compound; space group; system; method; remark; result
zinc blende Al0.75Sc0.25N with Si on 4.17% of the cation sites and C on 4.17% of the anion sites; -; stress-free, one quasi-random Al34Sc12Si2C2N46 cell; r²SCAN; not checked against measurements; a-axis lattice parameter 4.496 Å
zinc-blende CdTe; F-43m; Ag on Cd's site next to Cl on Te's site, charge 0, C3v symmetry, atom: the defect's Cl, with 3 Cd as neighbours; PBEsol at r2SCAN's lattice; -; Einstein frequency along the stiffest axis (all other atoms fixed, 64-site supercell, single k-point) 129 1/cm
wurtzite aluminum nitride; -; Ga replacing Al paired with a vacancy on the Al sublattice (Ga_Al–V_Al), charge -3, atom: Ga with 4 N at 1.85 to 2.00 Å, part of the defect; r2SCAN ΔSCF; such values missed their lab check, which had only other elements; "Ga 2p XPS chemical shift vs. Ga on the Al site (q = 0) -1.69 eV; initial-state term of ΔEB(Ga 2p) (reference: Ga on the Al site, defect charge 0) -1.68 eV; final-state screening term in ΔEB(Ga 2p) relative to Ga_Al(q = 0) -0.01 eV"
a-InZnO (In:Zn = 1:5); -; "O atom (bonded to 4 Zn; 2.67 Å from the defect) at interstitial H (charge -1; as a hydroxyl; nearest metals Zn at 2.4 Å, Zn at 2.4 Å, Zn at 2.4 Å, Zn at 2.6 Å and Zn at 2.7 Å)"; LAK on r2SCAN geometries; "such values missed their lab check; a learned potential made the glass; metals trap two of the electrons, and in HSE06 such forms are almost never as stable as charge +1; includes a lasting rearrangement of the glass"; ¹⁷O quadrupole coupling C_Q (eQV_zz/h) 0.74 MHz
orthorhombic antimony sulfide; -; Er replacing Sb (Er_Sb), Wyckoff position 4c, coordinated by 5 S at an average distance of 2.70 Å; r2SCAN+rVV10 with HSE06 band edges; -; "zero-phonon energy for hole capture at a centre of charge -2 1.20 eV; relaxation energy for hole capture in charge state -2 0.49 eV; mean phonon energy of the q → q + 1 hole-capture transition with q = -2 15 meV; lower limit of the Huang-Rhys parameter for hole capture at q = -2 33.2; classical barrier for nonradiative hole capture in charge state -2 0.26 eV; emission linewidth at 300 K for hole capture by the -2 charge state 0.38 eV"
orthorhombic hafnium disilicide; Cmcm; unsupported (010) film with a thickness of 0.97 nm, made, 6 atomic layers, Si termination top and bottom, bulk-truncated d12(Si–Hf) = 2.10 Å; r²SCAN; -; electronic density of states at the Fermi energy, N(EF) 0.637 states/(eV atom)
amorphous In-Ga-Zn-O (In:Ga:Zn = 3:1:1); -; O atom (bonded to 3 In and 1 Zn at 2.06 to 2.26 Å), defect-free, melt-quenched sample 6; LAK on r2SCAN geometries; "such values missed their lab check; a learned potential made the glass"; ¹⁷O quadrupole coupling C_Q (eQV_zz/h) 2.05 MHz
perovskite SrTiO3 with 2 Ba for Sr and 2 Hf for Ti in 8 formula units; -; one quasi-random cell, stress-free, space group Cc, pseudocubic axes a ≤ b ≤ c; LDA; "not checked against measurements; the cell is polar, so this may be a frozen ferroelectric's response; omits the quantum motion that keeps real SrTiO3 non-polar; includes local shifts around the defects"; ionic polarization calculated from formal charges 15.4 μC/cm2